Within r2SCAN, BiIn₂NiPd (No. 156) is found to have an electronic DOS in a window of about ±0.2 eV centered on the Fermi energy of 0.487 states/eV per atom.
As measured, Ga2O3 (β, C2/m) has a bulk modulus of 202 GPa. Within LC-ωPBE, gallium sesquioxide (No. 194) is found to have a bulk modulus B_0 of 238 GPa.
Within MACE-MPA-0 (machine-learned potential), MoW₂ZrSi₄ (No. 12) (remark: doubtful: it relaxed to a cell whose proportions differ from the given one's by over 8%) is found to have a frequency of the lowest Γ-point optical mode (negative values denote imaginary frequencies) of -127.6 cm⁻¹.
Ta₅Ti₂ (No. 166) (+1% uniaxial deformation along [112̄0]) was studied in PET-MAD-S 1.6 (machine-learned potential), where its volume per atom equals 17.8 Å3/atom.